When Ge₂N₂O (space group Cmc2₁) (+1% biaxial strain in the (001) plane) is calculated with PBE, the average electron effective mass is 0.31 m_0. When HfSn₃O₈ (space group P2/m) (+2.4% biaxial strain in the (001) plane) is calculated with PBEsol, the average electron effective mass is 0.23 m_0. When MgCdS₂ (space group R3m) (-2% biaxial strain in the (0001) plane) is calculated with PBEsol, the average electron effective mass is 0.19 m_0. When Ga₄P₃As (space group Amm2) (at 3 GPa) is calculated with PBE (remark: doubtful), the average electron effective mass is 0.15 m_0. We ran mBJ on ScNiAs (space group F-43m) and found that its average electron effective mass is 1.08 m_0. When Pb₂CuO₂Br (space group R-3m) is calculated with PBE+U, the average electron effective mass is 0.56 m_0. When Li₂Ca₂AsSb (space group P4mm) is calculated with PBEsol, the average electron effective mass is 0.58 m_0. We ran TASK on SnPbSeTe (space group Pmn2₁) (at 1.5 GPa) and found that its average electron effective mass is 0.22 m_0. We ran PBE+D3(BJ) on WMoS2Se2 (space group P-6m2) and found that its average electron effective mass is 0.64 m_0. When ZrTi3O8 (space group Cm) (+2.4% biaxial strain in the (100) plane, other dimensions held) is calculated with LDA, the average electron effective mass is 2.25 m_0. When Cd₂Mg₆S₅Se₃ (space group P3m1) (-1.5% biaxial strain in the (0001) plane) is calculated with mBJ, the average electron effective mass is 0.40 m_0. When HfTiO₄ (hafnium titanate) (space group P-4m2) (at 3 GPa) is calculated with LDA (remark: doubtful), the average electron effective mass is 0.94 m_0. When a free-standing 2D crystal of MoSe₂ (molybdenum(IV) selenide) (+2.4% uniaxial strain in its plane, at right angles to a shortest lattice vector) is calculated with PBE, the average electron effective mass is 0.52 m_0. We ran GLLB-SC on CaCdHg6S8 (space group P-42m) (at 8 GPa) and found that its average electron effective mass is 0.12 m_0. We ran PBEsol on Cd₄Te₃Se (space group P-43m) and found that its average electron effective mass is 0.05 m_0. We ran PBE+D3(BJ) on SiPCl (space group P1) (+0.8% uniaxial strain along [001]) (remark: doubtful: it relaxed to a cell whose proportions differ from the given one's by over 8%) and found that its average electron effective mass is 0.89 m_0. When trigonal Se (space group P3221) (+2.4% biaxial strain in the (0001) plane) is calculated with PBE+D3(BJ), the average electron effective mass is 0.13 m_0. When Ba2ZnMoO6 (space group Fm-3m) is calculated with GLLB-SC, the average electron effective mass is 1.96 m_0. We ran PBE on Mg₂TiGeO₆ (space group R3) and found that its average electron effective mass is 1.36 m_0. We ran PBEsol on SnZnSi2O6 (space group C2/c) and found that its average electron effective mass is 1.09 m_0. We ran revPBE on Pb6S5Se (space group C2/m) (remark: doubtful) and found that its average electron effective mass is 0.16 m_0. When BaSrTi₂O₆ (BST 50/50) (space group P4/mmm) is calculated with PBEsol, the average electron effective mass is 0.56 m_0. We ran rev-vdW-DF2 on Sn₃GeO₄ (space group Cm) and found that its average electron effective mass is 0.32 m_0. We ran LDA on RbMg2AsSe (space group I-4m2) and found that its average electron effective mass is 0.13 m_0.